{"compound": "tetragonal Y2Ni3ZnSi4", "space_group": "P-4m2", "method": "DFT-r2SCAN", "wavelength (dip in reflectance) [nm]": 670, "reflectance (dip in reflectance) [%]": 41}